Computed values

- h-BN (space group P63/mmc), (0001) in-plane biaxial strain of +2%, no out-of-plane cell relaxation: rev-vdW-DF2 E(ε) − E(0) 22.59 meV atom⁻¹, ⟨σ∥⟩ (tension positive) 19.66 GPa
- TaNbGa6 (space group P4/mmm), (001) in-plane biaxial strain of +3%, no out-of-plane cell relaxation: PET-OMat-S (machine-learned potential) E(ε) − E(0) 26.47 meV atom⁻¹, ⟨σ∥⟩ (tension positive) 8.090 GPa
- Ta3NbO10 (space group Pm), [100], [001] shear strain component = +1.5%: DFT (PBE) E(ε) − E(0) 0.560 meV atom⁻¹, σ_shear 0.838 GPa
- Cu6Al5 (space group C2/c), under biaxial strain of +3% in the (001) plane: EAM (force field) E(ε) − E(0) 10.90 meV atom⁻¹, ⟨σ∥⟩ (tension positive) 4.197 GPa
- AgAlSeTe (space group Cc), under biaxial strain of -3.6% in the (001) plane: PET-OMAD-S (machine-learned potential) E(ε) − E(0) 11.02 meV atom⁻¹, ⟨σ∥⟩ (tension positive) -1.874 GPa
- MnP2FeO6 (space group R3), (0001) in-plane biaxial strain of -1.5%, no out-of-plane cell relaxation: MACE-MPA-0 (machine-learned potential) (remark: doubtful: it relaxed to a cell whose proportions differ from the given one's by over 8%) E(ε) − E(0) 1.797 meV atom⁻¹, ⟨σ∥⟩ (tension positive) -0.876 GPa
- InAgTe2 (space group P-421m), (100) in-plane biaxial strain of +4.5%, no out-of-plane cell relaxation: DFT (PBE) E(ε) − E(0) 26.21 meV atom⁻¹, ⟨σ∥⟩ (tension positive) 2.777 GPa
- Ruddlesden-Popper Sr2SnO4 (space group I4/mmm), (110) in-plane biaxial strain of +1.6%, no out-of-plane cell relaxation: rigid-ion Morse (force field) E(ε) − E(0) 5.969 meV atom⁻¹, ⟨σ∥⟩ (tension positive) 3.809 GPa